Computed values

crystal  space group  case  theory  remark  result
H-covered 4H-SiC(000-1) with one adatom bound to each topmost C  -  etch step (*Si)3CH + NF2(g) → (*Si)3C• + NHF2(g) (NF2• taking H), computational cell spanning 0.98 nm² in the surface plane  r2SCAN+rVV10  this method missed its lab check on barriers; on the hexagonally stacked one of this polytype's two terraces; semilocal DFT tends to lower or remove radicals' barriers  barrier height ΔE‡ above the adsorbed pre-reaction complex 0.77 eV; relative TS energy (separated reactants = 0) 0.64 eV; max(E<sub>later</sub> − E<sub>earlier</sub>) over all pairs of states on the reaction pathway, desorption included 1.27 eV
gaseous SbMe2(NiPr2)  -  name: (diisopropylamido)dimethylantimony  binary-encounter-Bethe (BEB) theory on Hartree-Fock orbitals with an ωB97M-V threshold  not checked against measurements  total electron ionization cross section at 50 eV 27.4 Å²; total electron ionization cross section at 70 eV 28.8 Å²; total electron ionization cross section at 100 eV 27.7 Å²; total electron ionization cross section at 200 eV 21.7 Å²; total electron ionization cross section at 500 eV 12.6 Å²; total electron ionization cross section at 1000 eV 7.57 Å²
monoclinic arsenic(III) selenide  P2<sub>1</sub>/c  Au replacing As (AuAs), 4e Wyckoff site, 3 Se neighbours, mean distance 2.43 Å  r2SCAN+rVV10  a lower state may be missing; the spin is unsure  unpaired electron number in the q = +1 state 1; unpaired electron number in the q = 0 state 0.0; on-site magnetic moment of Au in the +1 charge state, integrated over the PAW sphere 0.17 Bohr magnetons
gas-phase ligand exchange Ir(acac)(CO)<sub>2</sub> + TiCl<sub>4</sub> → IrCl(CO)<sub>2</sub> + Ti(acac)Cl<sub>3</sub>  -  acac: acetylacetonate  transition-state theory with Eckart tunneling on r2SCAN-D4//ωB97X-D3(BJ)  not checked against measurements  log10 k at 100 °C (high-pressure limit, k in cm³ molecule⁻¹ s⁻¹) -19.0; log10 k at 200 °C (high-pressure limit, k in cm³ molecule⁻¹ s⁻¹) -18.3; log10 k at 300 °C (high-pressure limit, k in cm³ molecule⁻¹ s⁻¹) -17.7; log10 k at 400 °C (high-pressure limit, k in cm³ molecule⁻¹ s⁻¹) -17.3
Si3H8 adsorbed on Ni/Si-terminated NiSi(111) precovered with 1.9 (EtCp) per nm²  -  1.54 nm² cell  optB88-vdW//rev-vdW-DF2  the same calculation in rev-vdW-DF2 missed its lab check on clean surfaces  energy of adsorption (negative = exothermic) -0.63 eV
rutile TiO<sub>2</sub>(110) slab chlorinated to 2.6 terminal Cl and 2.6 bridging Cl per square nanometer  -  etch step *TiCl2 + HF(g) → *TiCl2-F + H (on 1 O), where F is shared with Ti (HF splitting its H-F bond), site with four Ti–O bonds (1.83, 1.84, 1.96, 2.01 Å) and two Ti–Cl bonds (2.47, 2.50 Å) on one Ti in the starting structure, 1.15 nm² per cell  ωB97M-V//r2SCAN+rVV10  not checked against measurements; includes the strain of a crowded layer; sensitive to the slab's thickness  adsorption energy of the reactant in the initial state, negative when bound -0.90 eV
amorphous Ga<sub>2</sub>O<sub>3</sub>  -  O atom (bonded to 3 Ga at 1.88 to 1.93 Å), pristine structure from quench run 5  r²SCAN  such values missed their lab check; a learned potential made the glass  NQCC C_Q for ¹⁷O 5.01 MHz; quadrupolar asymmetry 0.33
tetragonal strontium titanium oxide  -  Au replacing Ti (AuTi), total magnetization (μB): 1 for q = -2, 0 for q = -3  HISS  one charge is never the lowest (negative U); depends on the cell's size; may include a distortion of the host itself; such values missed their lab check  Franck-Condon photoionization energy for electron release from charge -3 2.95 eV; vertical optical emission energy, defect to valence band, charge -3 before capture 1.11 eV
CH3 adsorbed on Si-terminated IrSi(011) (axes b < a < c) precovered with 2.5 CH2CHCH2 per nm²  -  1.57 nm² cell  rev-vdW-DF2  the layer rearranges into a higher form than its reference, and a lower one may exist  net Bader charge of the adsorbate -0.65 e; work function shift upon adsorption -0.11 eV; highest harmonic wavenumber of the adsorbate 3004 1/cm
Si–N bond-breaking reaction of Si(NH<sub>2</sub>)F<sub>2</sub>-N(SiH<sub>3</sub>)<sub>2</sub> (a cluster representing silicon nitride) with F⁻ and NH<sub>4</sub>⁺ in water  -  microsolvated by 3 additional H2O, c(preassociated etchant) = 1 mol/L, associative path  r2SCAN-D4/SMD//B3LYP-D4  this method missed its lab check; probably overstates the barrier, as another protonated group would leave first; counts from a minimum that may not be reached; ωB97M-V's Si-N barriers are far below those from measured etch rates  Δ‡G at 25 °C (greatest increase from the reactants or any preceding local minimum, counting those off the path) 49.1 kJ/mol; base-10 logarithm of the per-bond Eyring rate in s⁻¹ at 25 °C and a pre-associated etchant concentration of 1 mol L⁻¹ 4.2
SiCl<sub>2</sub> on Mo<sub>3</sub>Si(110) with Si termination and an O precoverage of 11.8 per nm²  -  1.35 nm² of surface per periodic cell  rev-vdW-DF2  the surface itself rearranges; the layer rearranges into a higher form than its reference, and a lower one may exist; the layer has a lower arrangement that the search missed  net Bader charge of the adsorbate 0.08 e; work function shift upon adsorption -0.11 eV; highest harmonic wavenumber of the adsorbate 550 1/cm
amorphous indium zinc oxide with an atomic In:Zn ratio of 1:1  -  metal atom (of those within 4 Å) whose 1s level changes most at an O vacancy (charge +2)  HSE06 ΔSCF on r2SCAN geometries  not checked against measurements; a learned potential made the glass; some sites aren't minima in HSE06; some sites include a lasting rearrangement of the glass  1-standard-deviation spread of the In 3d XPS chemical shift over the 15 sites at which that atom is indium 0.31 eV
α-quartz SiO<sub>2</sub>(10-10) with a vicinal silanol density of 7.6 nm⁻²  -  etch step (*O)3Si(OH) + HF(g) + H2O(g) → (*O)3SiF + H2O(g) + H2O(g) (HF replacing OH, with H2O as the proton's relay), computational cell spanning 1.31 nm² in the surface plane  r2SCAN+rVV10  not checked against measurements  ΔE<sub>ads</sub> of the co-adsorbed reactant pair (negative if favorable) -1.47 eV; E(separated products) − E(separated reactants) 0.03 eV; reaction energy before product desorption (relative to isolated reactants) -1.47 eV; combined desorption energy of the two volatile products 1.50 eV
wurtzite aluminum nitride  P6<sub>3</sub>mc  Zr-N pair (Zr<sub>Al</sub>–N<sub>i</sub>), most stable geometry for each charge state  DD-r2SCAN  not checked against measurements  trap level E<sub>t</sub> − E<sub>v</sub> (+/0) 2.38 eV; pressure coefficient of ε(+1/0) − E<sub>V</sub> -5 meV/GPa; pressure derivative of the (+1/0) level depth below the conduction-band minimum 49 meV/GPa
the gas-phase oxidative addition RuCl2(CO)2 + CH3CH2I → Ru(C2H5)Cl2I(CO)2  -  -  transition-state theory with Eckart tunneling on r2SCAN-D4//ωB97X-D3(BJ)  the same calculation in ωB97M-V missed its lab check on rates; may be far slower at low pressure; backside and radical paths weren't searched  log10 k at 100 °C (high-pressure limit, k in cm³ molecule⁻¹ s⁻¹) -21.2; log10 k at 200 °C (high-pressure limit, k in cm³ molecule⁻¹ s⁻¹) -20.1; log10 k at 300 °C (high-pressure limit, k in cm³ molecule⁻¹ s⁻¹) -19.2; log10 k at 400 °C (high-pressure limit, k in cm³ molecule⁻¹ s⁻¹) -18.6
amorphous AlOF  -  ligand transfer F* + BBr3 → Br* + BFBr2, which hands Br to a top Al atom (originally bonded to 4 F and 2 O), simulation cell with a 1.39 nm² cross-section parallel to the surface  HSE06-D3(BJ)//r2SCAN+rVV10  r2SCAN+rVV10 missed its lab check on barriers; a lower path may exist; one site of one small amorphous model; the saddle may be that of another motion; the starting site has a lower form  barrier height measured from the adsorbed state 1.05 eV; transition-state energy vs. reactants at infinite separation 0.33 eV; reverse activation barrier relative to the adsorbed products 0.33 eV
MgZn<sub>7</sub>Se<sub>8</sub>  F-43m  Re replacing Zn (ReZn), ordered alloy, 4b site with 4 Se nearest neighbors at an average distance of 2.47 Å, Δμ_Re = 0 eV and Δμ_Zn = 0 eV relative to the elemental phases  r2SCAN with HSE06 band edges  an unsure finite-size correction; not checked against measurements  defect formation energy at the valence band maximum (q = +3) 2.23 eV
amorphous InGaZnO4 of low density (5.24 g/cm³)  -  O atom (neighbours Ga at 1.90 Å (which has 4 O), Ga at 1.95 Å (4 O), Zn at 2.11 Å (4 O), In at 2.27 Å (6 O)), defect-free, quenched sample 6, 1 eV broadening, energy scale calibrated to ZnO's measured peak  r2SCAN with half a core hole  not checked against measurements; a learned potential made the glass  O K-edge peak absorption cross section (single peak) 1.83 Mb
amorphous InGaZnO_x (In/Ga/Zn molar ratio 2/1/2)  -  Zn atom (neighbours O at 1.93, 1.95 and 1.99 Å; H at 1.65 Å; nearest metal Zn at 2.73 Å; 1.65 Å from the defect) at an O vacancy holding one H (charge -1; as H on metal; the missing O was bonded to 2 In and 2 Zn; nearest metals In at 2.0 Å, Zn at 2.0 Å, In at 2.1 Å, Zn at 2.3 Å and Ga at 3.4 Å)  LAK ΔSCF on r2SCAN geometries  not checked against measurements; a learned potential made the glass; it may ionize in a larger cell; metals trap two of the electrons, and in HSE06 such forms are almost never as stable as charge +1; without the cell's charged background, about 0.2 eV higher per unit of positive charge  ΔE<sub>B</sub>(Zn 2p) with respect to the pristine-film Zn average 0.06 eV
aqueous Si-N scission with H<sub>2</sub>PO<sub>4</sub>⁻ as the etching species (Si(CH<sub>3</sub>)<sub>2</sub>(NH<sub>2</sub>)-NHSiH<sub>3</sub> cluster for SiCN)  -  1 M etchant, 3 more waters treated explicitly, associative channel  ωB97M-V/SMD//B3LYP-D4  this method missed its lab check  ΔE<sub>elec</sub> of the reactant complex vs. separated reactants -56.3 kJ/mol; TS1 electronic energy relative to the free reactants (Si-O bond forms) -28.4 kJ/mol; electronic energy of formation of the first intermediate (adduct) from the isolated reactants -77.8 kJ/mol; electronic energy change from the isolated reactants to transition state 2 (hydrogen transfer) -39.8 kJ/mol; electronic energy of the second reaction intermediate (adduct) measured from the reactants at infinite separation -80.7 kJ/mol; electronic energy of TS3 (Si-N bond cleavage) relative to the separated reactants -67.3 kJ/mol
a-Ta<sub>2</sub>O<sub>5</sub> with OH coverage of 4.7 nm⁻²  -  N atom (in C9H17N2Zr; bonded to 2 C and Zr; one of 2 alike) of the adsorbed product of the step O-H* + ZrCp(NMe2)3 → O-Zr(C5H5)(NMe2)2* + HNMe2, coverage 0.79 × 10¹⁴ cm⁻²  PBEsol ΔSCF on r2SCAN+rVV10 geometries  not checked against measurements; one small patch, and a learned potential made the glass; the surface is metastable, as it has a lower form; the product may have lower forms  N 1s BE shift relative to the average over 3 N atoms with 2 C and one Zr neighbor in free ZrCp(NMe2)3 molecules -0.17 eV
Y,Mo-codoped polar orthorhombic HfO<sub>2</sub> (Pca2₁) with 12.5% Y and 6.25% Mo on the cation sites  -  σ = 0, single SQS configuration, Hf<sub>26</sub>Y<sub>4</sub>Mo<sub>2</sub>O<sub>64</sub>  r2SCAN+rVV10  -  average effective coordination number of Y 6.7; mean bond distance of Y to its bonded neighbours 2.261 Å; average effective coordination number of Hf 6.6; mean bond distance of Hf to its bonded neighbours 2.128 Å; average effective coordination number of Mo 5.2; mean bond distance of Mo to its bonded neighbours 1.907 Å
gaseous WCl5(NiPr2)  -  name: pentachloro(diisopropylamido)tungsten  ωB97M-V//ωB97X-D3(BJ)  the ion is at best metastable  change in cation energy upon geometry optimization from the neutral structure -0.92 eV
Ta5N6  P63/mcm  H migration by the interstitial mechanism  r2SCAN+rVV10 on rescaled r2SCAN geometries  not checked against measurements; the real crystal is probably full of vacancies, unlike this ideal one  E<sub>m</sub> along [001] (no ZPE) 1.81 eV; ZPE-corrected migration barrier in the [001] direction (ZPE from r2SCAN) 1.63 eV
SnSe<sub>2</sub> monolayer on a polar CuBiP<sub>2</sub>Se<sub>6</sub> monolayer  -  SnSe<sub>2</sub>(√3×√3)/polar layer(1×1), interlayer twist 30°, polar layer strained to commensurability, its Cu-free face at the interface, its dipole away from the interface  rev-vdW-DF2  not checked against measurements  out-of-plane electrostatic potential difference Δφ, vacuum above minus below -0.470 V
amorphous gallium zinc oxide with an atomic Ga:Zn ratio of 1:1  -  metal atom (of those within 4 Å) whose 1s level changes most at interstitial H (charge +1)  LAK ΔSCF on r2SCAN geometries  not checked against measurements; a learned potential made the glass; without the cell's charged background, about 0.2 eV higher per unit of positive charge; some sites include a lasting rearrangement of the glass  average Ga 2p binding energy shift for 18 sites occupied by Ga, with respect to the Ga average in the defect-free film 0.33 eV; Ga 2p binding energy minus its mean value in the defect-free film (minimum over 18 Ga sites) -0.39 eV; Ga 2p binding energy minus its mean over Ga atoms in the defect-free film, highest of 18 sites where the atom in question is Ga 0.80 eV; avg. ΔBE(Ga 2p) (14 sites bonded to 4 O, vs. mean Ga BE of the defect-free film) 0.28 eV; avg. ΔBE(Ga 2p) (4 sites bonded to 5 O, vs. mean Ga BE of the defect-free film) 0.49 eV; average Zn 2p binding energy shift for 14 sites occupied by Zn, with respect to the Zn average in the defect-free film 0.37 eV
isolated Sb adatom on Ag(111) at an A step (square microfacet)  -  -  GGA-PBEsol  the same calculation in r2SCAN+rVV10 missed its lab check on barriers  upper-terrace diffusion barrier (hopping) 0.082 eV; diffusion barrier for hopping along the lower step edge 0.432 eV; activation energy for hopping down over the step edge, starting at the upper edge 0.673 eV; ES barrier for descent by hopping, E<sub>saddle</sub>(step) − E<sub>saddle</sub>(terrace) 0.496 eV; exchange barrier for interlayer transport down the step, measured from the upper-edge site 0.079 eV; Schwoebel barrier for exchange at the step edge (descent saddle less terrace saddle) -0.098 eV
clean nickel (111) surface  -  ordered monolayer of the thiol C8H18S (R-SH → RS* + ½ H2, R = octyl), surface density 4.81 molecules per nm², 1 in each cell  rev-vdW-DF2  -  number of gauche defects in the tails 0 per cell; average number of molecule–surface bonds 3 per molecule; average adsorbate–substrate bond length d(S–Ni) 2.21 Å
Ru  P63/mmc  in shear on (11-20) along [0001], other stresses relaxed  r²SCAN  this method missed its lab check; in r2SCAN an instability sets in before the peak  ideal shear strength (first maximum of the true stress) 21.4 GPa; τ<sub>ideal</sub>/G 0.108
Si-O bond breaking by H2O in the water-solvated Si(OSiH<sub>3</sub>)F<sub>2</sub>-OSiH<sub>3</sub> cluster model of SiO<sub>2</sub>  -  +6 explicit H2O, pure H2O, associative  B3LYP-D4/C-PCM  this method missed its lab check  free energy rise between the two structures that determine the ωB97M-V barrier (25 °C) 45.6 kJ/mol
reaction Cu(P(CH3)3)(Cp)* → Cu(P(CH3)3)* + (Cp)* on Al-terminated θ-CuAl2(001) precovered with 2.7 CH3CH(CH2)CH3 per nm²  -  1.83 nm² of surface per periodic cell  r2SCAN+rVV10//rev-vdW-DF2  the same calculation in rev-vdW-DF2 missed its lab check on clean surfaces' barriers; the surface itself rearranges; a bond is so stretched that an adsorbate may be little more than its pieces; the layer rearranges into a higher form than its reference, and a lower one may exist; the saddle has no imaginary mode on a rigid slab; the search may have missed a lower arrangement of the layer  activation energy from the adsorbed reactant 0.27 eV
ruthenium aluminide  Pm-3m  randomly distributed substitutional Ar on Ru sites, 6% of Ru sites, equivalent to 2.8 per 100 total lattice sites  r2SCAN on PBEsol geometries  -  DOS at E<sub>F</sub> 0.70 states/(eV atom)